DFT results

r²SCAN run on Ir2PdZn8 [Cmmm] finished: spectral reflectance R(λ) at 450 nm = 51 %, spectral reflectance R(λ) at 550 nm = 59 %, spectral reflectance R(λ) at 633 nm = 62 %, spectral reflectance R(λ) at 650 nm = 63 %
r²SCAN + spin-orbit coupling run on orthorhombic SrCo2GeN [Cmcm, No. 63] finished: Co orbital moment for magnetization along the b axis = 0.045 μ_B, orbital moment of Co for c-axis magnetisation = 0.066 μ_B
r²SCAN run on Sr3Al2Ge3 [Cmcm] finished: L* value = 74, colour parameter a* = -2, CIE 1976 b* coordinate = -4, C*ab = 4
r²SCAN run on Li2BrCl [P3m1] finished: E_form = -1.90 eV/atom
r²SCAN run on monoclinic Ni2Pt2Zn3 [C2/m, No. 12] finished: imaginary dielectric function ε2 (interband only) at 3 eV = 9.0, imaginary dielectric function ε2 (interband only) at 5 eV = 7.7
r²SCAN+U+rVV10 run on trigonal HgTiVI6 [P312, No. 149] finished: m(Ti) = 0.18 μ_B, m(V) = 2.64 μ_B
r²SCAN run on hexagonal LuAgSn [P6_3mc, No. 186] finished: wavelength of the reflectance dip = 410 nm, reflectance at the dip minimum = 45 %
r²SCAN+U run on kröhnkite-type Na2Fe(SO4)2·2H2O finished: ratio of bulk to shear moduli (K/G) = 2.11, P-wave velocity VP = 5.17 km s⁻¹, transverse sound velocity = 2.79 km s⁻¹, Debye sound velocity vD = 3.11 km s⁻¹, Debye characteristic temperature = 428 K, minimum lattice contribution to the thermal conductivity = 1.3 W/m-K